Simulation summary

crystal	space group	case	method	remark	result
Au3In3Sb	R-3	(10-11) surface, 13.2 Å film	DFT-PBEsol	-	density of states N(E) averaged over approximately E_F ± 0.2 eV 0.360 states/eV per atom
La2Ru2CGe2	C2/m, No. 12	P_C center, 1 in 4	PET-OMat-S (machine-learned potential)	-	substitution energy E_sub -1.12 eV
Ni2CuSn4 (10-11) surface	R-3m, No. 166	3.6 Å film	DFT-r2SCAN	-	⟨d_NN⟩ 2.532 Å; film thickness (nucleus to nucleus) 1.748 Å; shortest interatomic distance 2.516 Å
In8Si3GeO4	C2, No. 5	-	optB88-vdW	doubtful: it includes the strain energy of another functional's geometry	E_mix (ref. In2GeO and In2SiO, both I-42d) 0.623 meV/atom